Calculated properties

[PET-OMat-S (machine-learned potential)] monoclinic PtSi8Ti6Zr [Pm, no. 6], +1.5% uniaxial strain along [001]: energy relative to the unstrained cell = 1.146 meV/atom, uniaxial stress, positive in tension = 1.559 GPa
[LDA] hexagonal NbSSe [P-6m2, no. 187], +1.5% uniaxial strain along [0001]: energy relative to the unstrained cell = 0.936 meV/atom, uniaxial stress, positive in tension = 0.915 GPa
[rigid-ion Morse (force field)] t-O2Zr, -0.5% uniaxial strain along [001] (remark: doubtful): energy relative to the unstrained cell = 0.578 meV/atom, uniaxial stress, positive in tension = -3.297 GPa
[PBEsol] Hf3ZrO8 [Amm2], +3% uniaxial strain along [001]: energy relative to the unstrained cell = 8.254 meV/atom, uniaxial stress, positive in tension = 8.083 GPa
[PBEsol] tetragonal GeN8Si5 [I-4, no. 82], +3% biaxial strain in the (001) plane, other dimensions held: energy relative to the unstrained cell = 29.34 meV/atom, mean in-plane stress, positive in tension = 15.12 GPa
[PET-OMat-S (machine-learned potential)] monoclinic AuCu2Ni3Sn2 [Pm, no. 6], +2.4% biaxial strain in the (001) plane, other dimensions held: energy relative to the unstrained cell = 14.32 meV/atom, mean in-plane stress, positive in tension = 6.188 GPa
[MACE-MPA-0+D3(BJ) (machine-learned potential)] rhombohedral AlInPSb [R3m, no. 160], +1% uniaxial strain along [11-20]: energy relative to the unstrained cell = 0.588 meV/atom, uniaxial stress, positive in tension = 0.696 GPa
[PBE] orthorhombic AsBa2BiZn [Ima2, no. 46], +2.4% uniaxial strain along [100], other dimensions held: energy relative to the unstrained cell = 3.512 meV/atom, uniaxial stress, positive in tension = 1.359 GPa
[GFN1-xTB (tight binding)] orthorhombic BN [Fmm2, no. 42], +2% uniaxial strain along [010]: energy relative to the unstrained cell = 0.112 meV/atom, uniaxial stress, positive in tension = 0.184 GPa
[GFN1-xTB (tight binding)] rhombohedral AsGa5P4 [R3m, no. 160], +1.6% uniaxial strain along [1-100]: energy relative to the unstrained cell = 1.755 meV/atom, uniaxial stress, positive in tension = 1.545 GPa
[PBEsol] trigonal Cd6S5Te [P3m1, no. 156], -0.75% biaxial strain in the (0001) plane: energy relative to the unstrained cell = 1.113 meV/atom, mean in-plane stress, positive in tension = -0.722 GPa
[SevenNet-0 (machine-learned potential)] hexagonal Fe3Mn3ScSn6 [P6mm, no. 183], +1.5% biaxial strain in the (0001) plane, other dimensions held: energy relative to the unstrained cell = 4.809 meV/atom, mean in-plane stress, positive in tension = 2.760 GPa
[SevenNet-l3i5 (machine-learned potential)] PtPdNi2Ge4 [Pm], +1% biaxial strain in the (001) plane: energy relative to the unstrained cell = 1.158 meV/atom, mean in-plane stress, positive in tension = 1.212 GPa
[SevenNet-l3i5 (machine-learned potential)] tetragonal Ag9InSbSn [P4mm, no. 99], +2.4% uniaxial strain along [110]: energy relative to the unstrained cell = 0.909 meV/atom, uniaxial stress, positive in tension = 0.595 GPa
[PBE] AsClMgZn, isolated sheet, +0.5% biaxial strain in its plane: energy relative to the unstrained cell = 0.211 meV/atom, mean in-plane stress, positive in tension = 0.412 N/m
[CHGNet 0.3.0 (machine-learned potential)] AuAg3In4 [P3m1], +1.6% uniaxial strain along [0001]: energy relative to the unstrained cell = 0.247 meV/atom, uniaxial stress, positive in tension = 0.222 GPa